{"formula": "monoclinic HfO2(001) on amorphous SiO2", "case": "O vacancy (charge 0; 0.5 Å into the monoclinic HfO2 from the interface; nearest its centre are Si at 1.7 Å, Hf at 2.1 Å and O at 2.4 Å) in a stack", "xc": "PBEsol on HSE06 geometries", "remark": "atoms' shifts narrowly missed their lab check; one small model of the interface", "defect-induced O 1s XPS binding energy shift in the initial-state approximation for the one atom of the lower-valued of 2 types located 3.1 Å from the center of the defect [eV]": -1.00, "initial-state O 1s core-level shift (CLS) in binding energy due to the defect for a single atom at 3.1 Å from its centre (higher in value of 2 inequivalent sites there) [eV]": 0.05, "defect-induced initial-state O 1s CLS of a single atom at 3.4 Å from the centre of the defect [eV]": -0.02, "defect-induced initial-state Hf 4f CLS of a single atom at 3.6 Å from the centre of the defect [eV]": 0.11, "defect-induced initial-state O 1s CLS of a single atom at 3.7 Å from the centre of the defect [eV]": -0.02}